First-principles data

According to r²SCAN, cubic Fe3PdP (space group Pm-3m) has a ρ of 6.793 g/cm³, an avg. NN distance rNN of 2.279 Å, an a-axis lattice constant of 4.208 Å and a mean P-site bond distance (CN = 6) of 2.104 Å. According to r²SCAN, orthorhombic Ta2WVC4 (space group Amm2) has a ρ of 12.48 g/cm³, an avg. NN distance rNN of 2.168 Å, an a-axis lattice constant of 2.965 Å, a b-axis lattice constant of 5.633 Å, a cell parameter along the c axis of 10.27 Å and a mean V-site bond distance (CN = 6) of 2.207 Å. At the r²SCAN level, tetragonal Pb2VO4 (space group I4/mmm) shows a ρ of 9.288 g/cm³, an avg. NN distance rNN of 2.122 Å, an a-axis lattice constant of 3.799 Å, a cell parameter along the c axis of 13.12 Å and a mean Pb-site bond distance (CN = 9) of 2.698 Å. At the r²SCAN level, trigonal Be3Zn3S4Te2 (space group P3m1) shows a ρ of 4.261 g/cm³, an avg. NN distance rNN of 2.253 Å, an a-axis lattice constant of 3.819 Å, a cell parameter along the c axis of 18.72 Å and a mean Be-site bond distance (CN = 4) of 2.318 Å. According to PBEsol, RbPSe3 (space group Immm) has a ρ of 3.966 g/cm³, an avg. NN distance rNN of 2.468 Å, an a-axis lattice constant of 7.191 Å, a b-axis lattice constant of 8.573 Å, a cell parameter along the c axis of 9.598 Å and an average distance from the Se site to the atoms in its nearest-neighbour shell of 2.228 Å. According to r²SCAN, Cr3Si-type V3As has a ρ of 7.265 g/cm³, an avg. NN distance rNN of 2.422 Å, an a-axis lattice constant of 4.704 Å and a mean As-site bond distance (CN = 12) of 2.630 Å. Experimentally, it has a = 4.75 Å (A15). According to HSE06, Ba3MgO4 (space group Pmmm) has a ρ of 5.653 g/cm³, an avg. NN distance rNN of 2.513 Å, an a-axis lattice constant of 3.640 Å, a b-axis lattice constant of 5.326 Å, a cell parameter along the c axis of 7.580 Å and a mean Ba-site bond distance (CN = 6) of 2.702 Å. According to PBEsol, tetragonal Gd3HfO (space group P-4m2) has a ρ of 10.12 g/cm³, an avg. NN distance rNN of 2.588 Å, an a-axis lattice constant of 4.784 Å, a cell parameter along the c axis of 4.779 Å and a mean Hf-site bond distance (CN = 12) of 3.381 Å.